{"formula": "CSiTa3", "sg": "#63", "xc": "DFT (r2SCAN)", "principal plasma energy ratio ħω_p,mid/ħω_p,max": 0.71, "integrated solar absorptance A_sol of an optically flat surface [%]": 43, "daylight transmittance at a film thickness of 10 nm [%]": 24, "−ε′/ε″ (633 nm)": 0.00, "reflectance at 633 nm [%]": 56, "polarization-dependent reflectance difference (633 nm) [points]": 6}
{"formula": "Ag2Pd5Sn", "sg": "#139", "xc": "DFT (r2SCAN)", "bulk modulus B [GPa]": 150}
{"formula": "chalcopyrite AlCuTe2", "case": "temperature: 600, bands: hse06, doping: 19", "xc": "Boltzmann transport with scattering in proportion to the density of states (r2SCAN's bands fitted to HSE06's, with spin-orbit coupling)", "n-type Seebeck coefficient S (10¹⁹ cm⁻³, 600 K, DOS-proportional scattering) [μV K⁻¹]": -165, "thermopower at 600 K for 10¹⁹ cm⁻³ hole doping with a scattering rate proportional to the density of states [μV K⁻¹]": 273}
{"formula": "B2CNi2Pr", "sg": "#139", "xc": "DFT (r2SCAN)", "average volume per atom [Å³ per atom]": 11}
{"formula": "CaO6PbZr2", "sg": "#26", "case": "(111)-oriented surface", "xc": "DFT (r2SCAN)", "γ_surf [J/m²]": 1.2}
{"formula": "Ba2NiO6W", "sg": "#225", "case": "temperature: 300, mass of: W, mass: 58.7", "xc": "Boltzmann equation in r2SCAN+U, with W's mass set to 58.7", "average frequency-normalised phonon broadening at 300 K from Boltzmann transport in r2SCAN+U with a modified mass for one element [%]": 1.43, "coherence fraction κC/κL at 300 K (r2SCAN+U, BTE, one element's mass changed) [%]": 4.00, "proportion of heat-carrying phonon scattering caused by 4-phonon interactions at 300 K (Peierls-Boltzmann equation, r2SCAN with a Hubbard U correction, one element assigned a different mass) [%]": 6.9, "mean free path Λ50 at which the normalised cumulative κ_lat reaches 0.5 (r²SCAN+U BTE, one element's mass modified, T = 300 K) [nm]": 30.1}
{"formula": "Ca2GeN4Si", "sg": "#7", "xc": "hybrid DFT (HSE06)", "calculated electronic band gap [eV]": 4.1}
{"formula": "Ag4Ca3", "sg": "#148", "xc": "DFT (r2SCAN)", "average volume per atom [Å³ per atom]": 24}